Simulation summary

* the reaction IrCp(CO)2* → Ir(cyclo[CCHCHCHCH])(CO)2* + H* on Ir(111) precovered with 1.9 (Cp) per nm², 1.61 nm² cell: harmonic transition-state theory on RPBE//rev-vdW-DF2 (remark: an adsorbate's ring lies on the surface, and has nearly left its metal; the layer has a lower arrangement that the search missed; may be too fast, as any rise to the separated fragments isn't counted) log10 k$_{fwd}$ (s⁻¹) at 200 °C 8.9, log10 k$_{fwd}$ (s⁻¹) at 300 °C 9.7, log10 k$_{fwd}$ (s⁻¹) at 400 °C 10.3
* reaction Ru(C6H6)(chd)* → Ru(C6H6)* + chd* on Al-terminated RuAl(100) precovered with 22.3 Ru per nm², 1.61 nm² cell, chd: 1,3-cyclohexadiene: harmonic transition-state theory on RPBE//rev-vdW-DF2 (remark: the surface itself rearranges; an adsorbate's ring lies on the surface, and has nearly left its metal; it may split as it lands; the search may have missed a lower arrangement of the layer; no saddle, and the path may rise further; may be too fast, as any rise to the separated fragments isn't counted) log10 k$_{fwd}$ (s⁻¹) at 200 °C -1.8, log10 k$_{fwd}$ (s⁻¹) at 300 °C 0.8, log10 k$_{fwd}$ (s⁻¹) at 400 °C 2.7
* the reaction CHCHCCHC* → CHCHCCH* + C* on Rh(100): harmonic transition-state theory on RPBE//rev-vdW-DF2 log10 k$_{fwd}$ (s⁻¹) at 200 °C 2.8, log10 k$_{fwd}$ (s⁻¹) at 300 °C 4.6, log10 k$_{fwd}$ (s⁻¹) at 400 °C 5.9, log10 of the reverse rate constant in s⁻¹ at 300 °C, per site at unit coverages -3.2
* dissociation of adsorbed Mo(CH$_2$CHCHCH$_2$)$_3$ into adsorbed Mo(CH$_2$CHCHCH$_2$)$_2$(CH$_2$CHCHCH) and H on O-precovered Mo(110) (11.4 O atoms per nm²), supercell area of 1.75 nm²: harmonic transition-state theory on rev-vdW-DF2 (remark: this method missed its lab check on clean surfaces' barriers; the layer has a lower arrangement that the search missed; a lower path may have been missed; may be too fast, as any rise to the separated fragments isn't counted) log10 k$_{fwd}$ (s⁻¹) at 200 °C 7.6, log10 k$_{fwd}$ (s⁻¹) at 300 °C 8.6, log10 k$_{fwd}$ (s⁻¹) at 400 °C 9.3
* Ru(C$_6$H$_6$)* → Ru* + C$_6$H$_6$* on the Ru(10$\bar{1}$1) surface: harmonic transition-state theory on RPBE//rev-vdW-DF2 (remark: an adsorbate's ring lies on the surface, and has nearly left its metal; an earlier saddle may be higher) log10 k$_{fwd}$ (s⁻¹) at 200 °C 11.1, log10 k$_{fwd}$ (s⁻¹) at 300 °C 11.4, log10 k$_{fwd}$ (s⁻¹) at 400 °C 11.7